First-principles data

monoclinic TiHf2SiO8 (P2/m) / TPSS (remark: doubtful) / electron effective mass: 2.02 electron masses